First-principles data

We ran r2SCAN on an In atom (bonded to 5 O and 1 H; to 6 O without the defect; 2.11 Å from the defect) at an O vacancy holding one H (charge +1; as H on metal; the missing O was bonded to 2 In and 2 Zn; nearest metals Zn at 2.0 Å, Zn at 2.0 Å, In at 2.1 Å, Zn at 3.2 Å and Ga at 3.3 Å) in amorphous InGaZnO4 cooled from the melt at 270 K/ps (remark: such values missed their lab check, which had only other elements; a learned potential made the glass; includes a lasting rearrangement of the glass; the sign means little, as η is near 1) and found that its quadrupole coupling C_Q of ¹¹⁵In is -247 MHz and its field-gradient asymmetry η is 0.90.